DFT results

We ran HSEsol on monoclinic Ca5MgS6 (#12) and found that its calculated largest energy gap near the Fermi level is 3.433 eV and its calculated occupied-unoccupied gap is 3.433 eV.

When a slab model of the (100) surface of Ba2PtPd (~11 Å thick, indexed on the ordered crystal's axes) is calculated with MS0, the WF is 2.46 eV.

We ran r2SCAN on monoclinic InGa5P2As4 (#6) and found that its heat of formation is -0.44 eV per atom.

We ran HSE06 on the (10-10) face of trigonal Cu2FeAlO4 (#164) (slab thickness = 7.3 Å) and found that its calculated band gap Eg is 1.16 eV.

When a neutral Zr vacancy (V_Zr) (12-fold site) in monoclinic Sc3ZrO (#8) (30 atoms per supercell, pure elements as reference) is calculated with PBEsol, the ΔEf is 2.17 eV.

When a neutral S vacancy (V_S) (site 6 of 10) in trigonal Hf2ZrNb2S10 (#156) (45-atom supercell) is calculated with HSE06+D3(BJ), the DOS within ~0.4 eV of EF is 0.354 states/eV per atom.

We ran SevenNet-0 (machine-learned potential) on a neutral Ba vacancy (V_Ba) (next to 2 Au and 10 Zn) in orthorhombic Ba2AuZn3 (#69) (36 atoms per supercell, pure elements as reference) and found that its ΔEf is 2.04 eV.

When a slab model of the (11-20) surface of Pd2AsTe (~8 Å thick, outermost Te replaced by Se) is calculated with r2SCAN, the WF is 5.05 eV.

We ran r2SCAN on a neutral O interstitial in K2NaInBr4 (P2/m) (32-atom cell, from the pure elements) and found that its ΔEf is -0.55 eV.

We ran MS-PBEl on tetragonal ZrAgSn2 (#123) and found that its DOS within ~0.4 eV of EF is 0.489 states/eV per atom.

When trigonal RhCo (#156) is calculated with r2SCAN, the length of lattice vector a is 2.631 angstrom and the unit-cell edge length c is 29.17 angstrom.

When the (100) surface of ScTi2PtN (I4/mcm) (5.7 Å film) is calculated with r2SCAN, the WF is 2.98 eV.